{"compound": "Zn2SnO4 (P4122) with Ta on 12.5% of the Zn sites (3.1×10²¹ cm⁻³)", "system": "periodic array of neutral dopants, site beside 6 O, at the undoped r2SCAN lattice, site symmetry 1, no spin-orbit coupling", "method": "LAK on r2SCAN geometries", "remark": "not checked against measurements; its carriers are neither clearly free nor bound", "calculated mean energy of the second-lowest majority-spin impurity band in the gap (above the valence band edge) [eV]": 1.97, "calculated bottom of the second-lowest majority-spin impurity band in the gap (above the valence band edge) [eV]": 1.23, "calculated top of the second-lowest majority-spin impurity band in the gap (above the valence band edge) [eV]": 2.32, "filling of the second-lowest majority-spin impurity band in the gap [%]": 100, "share on Ta of the second-lowest majority-spin impurity band in the gap [%]": 9, "share on Ta's neighbors of the second-lowest majority-spin impurity band in the gap [%]": 41}
{"compound": "2H-WS2 (P63/mmc) with Mn on 4.17% of the W sites (7.7×10²⁰ cm⁻³)", "system": "bulk layered crystal, periodic array of neutral dopants, at the undoped r2SCAN+rVV10 lattice, site symmetry mm2, no spin-orbit coupling", "method": "r2SCAN on r2SCAN+rVV10 geometries", "remark": "not checked against measurements; another form is close in energy, and other methods may prefer it; the valence band edge is ill-defined", "calculated mean energy of the second-lowest majority-spin impurity band in the gap (above the valence band edge) [eV]": 0.74, "calculated bottom of the second-lowest majority-spin impurity band in the gap (above the valence band edge) [eV]": 0.47, "calculated top of the second-lowest majority-spin impurity band in the gap (above the valence band edge) [eV]": 1.04, "filling of the second-lowest majority-spin impurity band in the gap [%]": 0.0, "share on Mn of the second-lowest majority-spin impurity band in the gap [%]": 37, "share on Mn's neighbors of the second-lowest majority-spin impurity band in the gap [%]": 25}
{"compound": "O-doped BAs (F-43m, 6.25% of As sites substituted, 2.3×10²¹ cm⁻³)", "system": "ordered neutral dopants, lattice constants fixed at pristine r2SCAN values, dopant site symmetry mm2, SOC neglected", "method": "DFT (r2SCAN)", "remark": "not checked against measurements; the valence band edge is ill-defined", "calculated mean energy of the second-lowest majority-spin impurity band in the gap (above the valence band edge) [eV]": 0.66, "calculated bottom of the second-lowest majority-spin impurity band in the gap (above the valence band edge) [eV]": 0.42, "calculated top of the second-lowest majority-spin impurity band in the gap (above the valence band edge) [eV]": 0.99, "filling of the second-lowest majority-spin impurity band in the gap [%]": 0.0, "share on O of the second-lowest majority-spin impurity band in the gap [%]": 4, "share on O's neighbors of the second-lowest majority-spin impurity band in the gap [%]": 52}